{"formula": "Ni₂Fe₃", "sg": "P4/mmm", "case": "+1.6% strain along [100], no Poisson relaxation", "xc": "HSE06", "remark": "doubtful: the cells may be in different spin or electronic states, so their differences needn't come from the stated change", "density of states within about 0.2 eV of the Fermi level [states/eV per atom]": 0.430, "spin polarisation near the Fermi level [%]": -57.35, "largest spin moment on one atom [μB]": 3.264, "observed": "unstrained Fe0.6Ni0.4 (alloy, Fm-3m): ordered moment 2.44 μB (polycrystal, for Fe, 298 K, disordered, neutron scattering)"}